Computed values

Compound & Symmetry & Functional & Result \\
\hline
FePtSbO$_6$ & P$\bar{3}$1c, no. 163 & r²SCAN+U & m$_h$ (∥ ab) 2.0 mₑ; hole effective mass along c 2.7 mₑ \\
(AsCl$_4$)(AsF$_6$) & P4/n, no. 85 & r²SCAN+rVV10 & m$_h$ (∥ ab) 6.0 mₑ; hole effective mass along c 12 mₑ \\
Ba$_2$YWO$_6$ & C2/m, no. 12 & r²SCAN+U & effective mass of holes in the b direction 2.9 mₑ; effective hole mass along a direction 18° from the a axis 3.2 mₑ; m$_h$* (18° from c*) 22 mₑ \\
CdZn$_4$Se$_5$ & R3m, no. 160 & r2SCAN meta-GGA & m$_h$ (∥ ab) 0.74 mₑ; hole effective mass along c 37 mₑ \\